- second intermediate in the aqueous oxidation of the In-As bond of In(OH)2(H2O)-AsH2 (a cluster model of InAs) by Cl2, 3 further explicit waters, etchant at 1 mol/L, multistep oxidation; at this point: with the bond whole and a new group other than water on the metal after the oxidant has split: ωB97M-V/SMD//B3LYP-D4 Wiberg bond index of the In–As bond to the leaving group 0.32, IAO atomic charge at the In centre 1.36 e, IAO atomic charge on the departing As atom 0.54 e, Wiberg bond order (WBO) of the new indium–chlorine bond 0.63
- reaction intermediate for In–As bond cleavage by OH⁻ in the InAs cluster model In(OH)2(H2O)-AsH2 in aqueous solution, no further explicit waters, etchant at 1 mol/L, hydrolysis; at this point: with the bond broken and no new group other than water on the metal: ωB97M-V/SMD//B3LYP-D4 Wiberg bond index of the In–As bond to the leaving group 0.06, IAO atomic charge at the In centre 1.62 e, IAO atomic charge on the departing As atom -0.63 e